1. trigonal HfPt2S6 in P-31m: DFT-PBEsol calculated energy gap 0.99 eV
2. orthorhombic ZrSiC2 in Pmc21: DFT-PBE crystal density 4.574 g/cm³, average nearest-neighbor distance ⟨dNN⟩ 1.960 angstrom, average distance from Si to its 4 nearest neighbors 1.923 angstrom, average distance from Zr to its 4 nearest neighbors 2.213 angstrom
3. cubic LuYOsAg (110) in F-43m, film 4.8 angstroms in thickness: DFT-PBEsol γ_surf 1.27 J/m^2
4. bcc Fe in Im-3m, (110) surface, 17.7 Å film: DFT-PBEsol average nearest-neighbor distance ⟨dNN⟩ 2.420 angstrom, z_max − z_min of the slab's atomic positions 15.83 angstrom, closest atom–atom distance 2.420 angstrom
5. monoclinic TaVO5 (010) in P21/m, film 5.6 angstroms in thickness: rSCAN (remark: doubtful: it includes the strain energy of another functional's geometry) γ_surf 0.62 J/m^2
6. rock-salt ZnO in Fm-3m, (001) surface, 8.5 Å film: MS2 electron affinity (EA) 4.32 eV [lab value: ZnO (P63mc): electron affinity 4.5 eV]
7. rhombohedral CoIrNi2Si8 in R-3m: DFT-PBEsol bulk modulus B0 174 GPa
8. rhombohedral VMn3O8 in R-3m: PBE+D3(BJ) a-axis lattice constant 5.777 angstrom, unit cell dimension c 13.63 angstrom, crystal density 4.347 g/cm³, average nearest-neighbor distance ⟨dNN⟩ 1.920 angstrom, average interlayer spacing 4.543 angstrom
9. orthorhombic MgZnO2 (100) in Pmn21, film 6.6 angstroms in thickness: DFT-PBE average nearest-neighbor distance ⟨dNN⟩ 1.925 angstrom, z_max − z_min of the slab's atomic positions 5.004 angstrom, closest atom–atom distance 1.889 angstrom
10. Bi2InSbTe6, neutral tellurium vacancy (V(Te)) (next to 2 Bi and 1 In) in a sheet, 20-atom simulation cell: DFT-r2SCAN (remark: doubtful) electron affinity (EA) 4.65 eV
11. TiNiSi2 in Pmmn, (001) surface, 4.8 Å film: DFT-PBEsol DOS near EF (about ±0.2 eV) 0.581 states/eV per atom
12. orthorhombic Hf2NbTa2C5 in Imm2: SCAN (remark: doubtful: it includes the strain energy of another functional's geometry) E_form -0.84 eV/atom
13. In2Al2S3Se in Pm: HSE06@PBE calculated energy gap 2.10 eV
14. orthorhombic TaNb (010) in Cmmm, film 9.3 angstroms in thickness: DFT-PBEsol DOS near EF (about ±0.2 eV) 1.239 states/eV per atom
15. Hf3SnSe3S5 in Cm: PBE+D3(BJ) cell volume per atom 23.0 Å³ per atom
16. orthorhombic Hf6ZrTiO16 in Amm2: DFT-PBEsol (remark: doubtful) mh* (harmonic average over directions) 1.645 m_0
17. zinc-blende AlP (110), film 5.8 angstroms in thickness: DFT-PBEsol calculated energy gap 0.33 eV [lab value: bulk AlP (F-43m): band gap 2.45 eV (300 K)]
18. α-WO3 in P4/nmm, neutral tungsten vacancy (V(W)), 32-atom host supercell, O-rich regime: BLYP (remark: doubtful: it includes the strain energy of another functional's geometry) formation enthalpy 9.28 eV
19. rhombohedral SnGe4SeTe4 in R3m: DFT-PBE calculated minimum direct energy gap 0.470 eV
20. orthorhombic NbW (010) in Cmmm, film 20.5 angstroms in thickness: WC DOS near EF (about ±0.2 eV) 0.765 states/eV per atom
21. cubic PdAl2 in Fm-3m: DFT-r2SCAN a-axis lattice constant 5.900 angstrom
22. 4H-CdI2, sheet, 1L: r2SCAN+D3(BJ) me* 0.47 m_0
23. trigonal GeSi5C5Sn in P3m1, boron incorporated on the carbon sublattice (B(C)) (site 2 of 5), B doping level: 20%: DFT-PBE DOS near EF (about ±0.4 eV) 0.163 states/eV per atom
24. rhombohedral PbHgS2 in R3m, neutral mercury vacancy (V(Hg)), 28-atom host supercell, chemical potentials taken from the elemental phases: PET-OMat-S (machine-learned potential) formation enthalpy 1.91 eV